Computed values

With DFT (r2SCAN), we obtain for Al2Zn3S5Se (space group R3) (+2% (0001) biaxial strain) a median photon energy of the optical transitions of 6.834 eV, an E_strain of 4.973 meV per atom and a mean in-plane stress (negative in compression) of 1.916 GPa.

With hybrid DFT (HSE06), we obtain for VMoSiGe3 (space group Cm) a calculated E_gap of 0.0 eV.

Calculations on Au2SrBa3O (space group Cmme) with MACE-MPA-0 (machine-learned potential) yield a formation energy per atom of -1.2 eV atom⁻¹.

Calculations on InCu3O6 (space group Cmmm) with MACE-MPA-0 (machine-learned potential) yield a K0 of 143 GPa.

Calculations on CrPdSe4 (space group P2/m) (magnetic moments reversed on every other (010) plane) with r2SCAN+rVV10 (remark: doubtful: it includes the strain energy of another functional's geometry) yield a total energy with respect to the ferromagnetically initialized calculation of 34.67 meV per Cr atom.

With HSE12, we obtain for Gd2S3-type yttrium sesquioxide (space group Pnma) a calculated E_gap of 4.8 eV. As measured, Y2O3 (Ia-3) has a band gap of 5.6 eV (approximate).

Calculations on Ru2CoNiAl4 (space group P4mm) with PET-OMat-S (machine-learned potential) yield a K0 of 176 GPa.

Calculations on BiNa5O5 (space group C2/m) with DFT-PBEsol yield a calculated E_gap of 1.1 eV.

Calculations on dilithium disulfide (LiS) (space group P63/mmc) (+3% (0001) biaxial strain) with DFT (r2SCAN) yield a conduction-band effective mass of 0.63 m_0.

Calculations on PdPt2Fe3Mn2 (space group Pmm2) with DFT-PBEsol (remark: not the ground state; doubtful) yield a magnetic moment per atom of 2.1 μB/atom.

With DFT-PBEsol, we obtain for NbVO4 (space group P21/m) a formation energy per atom of -2.5 eV atom⁻¹.

Calculations on ferrous telluride (FeTe) (space group P63/mmc) with HSEsol yield a magnetic moment per atom of 1.5 μB/atom.

Calculations on Mg2TaPt4Si3 (space group P-4m2) with r2SCAN+SOC yield a volume of 17 Å^3/atom.

With hybrid DFT (HSE06), we obtain for In2YKCl6 (space group R3) (shear strain of +4.5% between the [1-100] and [0001] directions) a calculated minimum direct energy gap of 4.757 eV, an E_strain of 1.193 meV per atom and a shear stress τ of 0.235 GPa.

Calculations on ordered Ga0.5Al0.5As0.25Sb0.75 (space group Fmm2) (Amm2 ordering) with hybrid DFT (HSE06) yield a formation energy per atom of -0.3 eV atom⁻¹.

Calculations on MgLi2Cl2Br2 (space group Cmmm) with WC yield a calculated minimum direct energy gap of 4.950 eV.

Calculations on ZnLi3Ir8Ge4 (space group I4/mmm) with DFT (r2SCAN) yield a volume of 13 Å^3/atom.

With DFT-PBEsol, we obtain for YCo (space group P63/mmc) (on the lattice of YRu) a magnetic moment per atom of 0.3 μB/atom. When YCo (amorphous) is measured, the saturation moment per atom is 0.3 μB (film, 4.2 K).

With PET-OMat-S (machine-learned potential), we obtain for BiMg6SbN (space group F-43m) (+1% (001) biaxial strain) a volume of 20 Å^3/atom.

Calculations on Ru2CuAl2Ga (space group I4/mmm) with PET-OMat-S (machine-learned potential) yield a K0 of 158 GPa.

Calculations on Al2YInN4 (space group P3m1) with AK13 yield a directionally averaged hole effective mass (harmonic mean) of 0.651 m_0.

Calculations on niobium(IV) oxide (NbO2) (space group I41/amd) (+1.5% (001) biaxial strain) with LAK yield a density of electronic states g(E) within roughly 0.2 eV on either side of the Fermi level of 0.264 states/eV per atom.

Calculations on Tl2BaSe2O8 (space group R-3m) with DFT-PBEsol yield a conduction-band effective mass of 0.56 m_0.

With rVV10+SOC, we obtain for SO4 (space group C2/c) a magnetic moment per atom of 0.4 μB/atom.